DFT results

Formula & Symmetry & System & Method & Remark & Result \\
\hline
half-Heusler MgAuSn & - & - & HISS & - & average DOS within approximately ±0.2 eV of the Fermi level 0.293 states/eV per atom; average Fermi velocity 11.94 10⁵ m/s \\
Hf3Te5Se & R3 & - & r2SCAN+rVV10 & - & average DOS within approximately ±0.2 eV of the Fermi level 0.105 states/eV per atom; G$_{Hill}$ 20.75 GPa; Hill-averaged Young's modulus 49.84 GPa; C$_{11}$ 88.17 GPa; C$_{12}$ 16.78 GPa; C$_{13}$ 8.71 GPa \\
L12 VPd$_3$ & - & (111) in-plane biaxial strain of +2.4% & r2SCAN+SOC & not the ground state & average DOS within approximately ±0.2 eV of the Fermi level 1.272 states/eV per atom; maximum local spin moment 1.755 μ_B; maximum absolute site-resolved orbital moment m$_{orb}$ 0.025 μ_B \\
TiWAu & P-3m1 & - & OFR2 & - & average DOS within approximately ±0.2 eV of the Fermi level 0.860 states/eV per atom \\
MgIr$_3$ & Imm2 & pressure: 3 GPa & LDA & - & average DOS within approximately ±0.2 eV of the Fermi level 0.467 states/eV per atom; average Fermi velocity 5.566 10⁵ m/s \\
body-centered tetragonal indium & - & - & HSE06 & - & average DOS within approximately ±0.2 eV of the Fermi level 0.375 states/eV per atom; average Fermi velocity 17.66 10⁵ m/s \\
Mo3Co & Pm-3n & on the lattice of Mo3Al & PBEsol & - & average DOS within approximately ±0.2 eV of the Fermi level 1.181 states/eV per atom; spin polarisation in the vicinity of the Fermi level -25.59 %; maximum local spin moment 1.131 μ_B \\
ScPt2Zn & I4/mmm & -0.75% uniaxial strain along [100] & optB86b-vdW & - & average DOS within approximately ±0.2 eV of the Fermi level 0.294 states/eV per atom; average Fermi velocity 7.323 10⁵ m/s \\
Hf3NbCN3 & Immm & - & PBEsol & - & average DOS within approximately ±0.2 eV of the Fermi level 0.288 states/eV per atom; G$_{Hill}$ 180.9 GPa; Hill-averaged Young's modulus 448.4 GPa; Poisson's ratio (Voigt–Reuss–Hill average) 0.239; longitudinal wave speed c$_L$ in a polycrystal 6.506 km/s; transverse acoustic velocity v$_T$ in polycrystalline form 3.810 km/s \\
AuAg$_2$Zn & I-4m2 & in the AuCu$_2$Zn lattice & optB86b-vdW & - & average DOS within approximately ±0.2 eV of the Fermi level 0.256 states/eV per atom; average Fermi velocity 12.71 10⁵ m/s \\
RhPtZnCd & Pmmm & - & AM05 & - & average DOS within approximately ±0.2 eV of the Fermi level 0.282 states/eV per atom; polarization-averaged intraband plasma energy 5.260 eV; ρ$_{0λ}$ averaged over transport directions 14.78 10⁻¹⁶ Ω m² \\
GaSb$_3$Se$_4$Te$_2$ & R3m & - & rVV10 & - & average DOS within approximately ±0.2 eV of the Fermi level 0.116 states/eV per atom \\